Simulation summary

formula; space group; theory; remark; result; experiment
orthorhombic InS; -; r2SCAN+rVV10; -; ΔHf -0.71 eV/atom; formation enthalpy = -0.716 eV/atom (298 K)
Sm₂Se₂S; Pnma; r2SCAN+rVV10; 4f moments left out; total magnetic moment per atom 0.00 Bohr magnetons per atom; -